Calculated properties

We ran r2SCAN with HSE06 band edges on a nitrogen dopant on a sulfur site (NS) in Tl3BS3 in P2_1/m, no. 11 (Wyckoff position 2e at (0.33, 0.25, 0.57)) and found that its unpaired electron count at charge +1 is 0.00, its unpaired electron count at charge 0 is 1 and its unpaired electron count at charge -1 is 0.00.
We ran r2SCAN+rVV10 with HSE06 band edges on a lithium dopant on a silver site (LiAg) in silver tetrachloroaurate (AgAuCl4) in C2/c, no. 15 and found that its unpaired electron count at charge +1 is 1 and its unpaired electron count at charge 0 is 0.00.
We ran r2SCAN+rVV10 with HSE06 band edges on an oxygen dopant on a chlorine site (OCl) in C13H11ClCuN3 in Cmc2_1, no. 36 (remark: further charges may be stable) and found that its unpaired electron count at charge 0 is 1 and its unpaired electron count at charge -1 is 0.00.
We ran r2SCAN with HSE06 band edges on the magnesium vacancy (VMg) in strontium magnesium uranium oxide (Sr2MgUO6) in P2_1/c, no. 14 (remark: further charges may be stable) and found that its unpaired electron count at charge +4 is 0.00, its unpaired electron count at charge +2 is 0.00, its unpaired electron count at charge +1 is 1, its unpaired electron count at charge -1 is 1 and its unpaired electron count at charge -2 is 0.00.
When a carbon dopant on an oxygen site (CO) in Ti3W(PO4)6 in R3, no. 146 (9b position, fractional coordinates 0.18, 0.72, 0.83) is calculated with r2SCAN with HSE06 band edges (remark: further charges may be stable), the unpaired electron count at charge +4 is 0.00, the unpaired electron count at charge +3 is 1, the unpaired electron count at charge +2 is 0.00, the unpaired electron count at charge +1 is 1, the unpaired electron count at charge 0 is 2 and the unpaired electron count at charge -1 is 1.
We ran r2SCAN with HSE06 band edges on N on O's site in BaBe2Si2O7 in Pmn21 (site 2a at 0 0.78 0.41) and found that its unpaired electron count at charge +3 is 0.00, its unpaired electron count at charge +2 is 1, its unpaired electron count at charge +1 is 0.00, its unpaired electron count at charge 0 is 1 and its unpaired electron count at charge -1 is 0.00.
We ran r2SCAN with HSE06 band edges on a germanium dopant on an antimony site (GeSb) in CsSb(PO4)2 in P-3, no. 147 (remark: further charges may be stable) and found that its unpaired electron count at charge 0 is 1 and its unpaired electron count at charge -1 is 0.00.
We ran r2SCAN with HSE06 band edges on Th vacancy in Th2S5 in Pbcn (remark: further charges may be stable) and found that its unpaired electron count at charge +2 is 0.00, its unpaired electron count at charge 0 is 0.00, its unpaired electron count at charge -1 is 1 and its unpaired electron count at charge -4 is 0.00.
We ran r2SCAN+rVV10 with HSE06 band edges on the silicon vacancy (VSi) in AgAlSiSe4 in I-4, no. 82 (remark: further charges may be stable) and found that its unpaired electron count at charge -4 is 0.00.
We ran r2SCAN+rVV10 with HSE06 band edges on the selenium vacancy (VSe) in β-germanium diselenide in P2_1/c, no. 14 (Wyckoff position 4e at (0.17, 0.02, 0.19)) (remark: further charges may be stable) and found that its unpaired electron count at charge +2 is 0.00, its unpaired electron count at charge 0 is 0.00, its unpaired electron count at charge -1 is 1 and its unpaired electron count at charge -2 is 0.00.
We ran r2SCAN with HSE06 band edges on a beryllium dopant on a boron site (BeB) in heidornite (Na2Ca3B5O8(SO4)2(OH)2Cl) (Wyckoff position 4e at (0, 0.81, 0.25)) (remark: further charges may be stable) and found that its unpaired electron count at charge 0 is 1 and its unpaired electron count at charge -1 is 0.00.
We ran r2SCAN with HSE06 band edges on a native phosphorus interstitial (P_i) in indium aluminum phosphide (InAl2P3) in Cc, no. 9 (remark: further charges may be stable) and found that its unpaired electron count at charge +3 is 0.00, its unpaired electron count at charge +1 is 0.00, its unpaired electron count at charge 0 is 1 and its unpaired electron count at charge -1 is 0.00.
We ran r2SCAN with HSE06 band edges on a cobalt dopant on a magnesium site (CoMg) in copper magnesium gallium sulfide (CuMg2GaS4) in I-42m, no. 121 (remark: further charges may be stable) and found that its unpaired electron count at charge 0 is 3 and its unpaired electron count at charge -1 is 2.
When a manganese dopant on a germanium site (MnGe) in Sc2GeSe4 in Fd-3m, no. 227 is calculated with r2SCAN+rVV10 with HSE06 band edges (remark: Its formation energy is below zero at every Fermi level, so either the crystal takes up this defect in bulk, or a competing phase that would limit it isn't listed), the unpaired electron count at charge 0 is 5.
When hydrogen at an interstitial site (H_i) in γ-calcium orthogermanate is calculated with r2SCAN with HSE06 band edges, the unpaired electron count at charge +1 is 0.00, the unpaired electron count at charge 0 is 1 and the unpaired electron count at charge -1 is 0.00.
When Mn on Zn's site in Ba3ZnON2 in P4/mmm is calculated with r2SCAN with HSE06 band edges (remark: further charges may be stable), the unpaired electron count at charge +2 is 3, the unpaired electron count at charge +1 is 2 and the unpaired electron count at charge 0 is 1.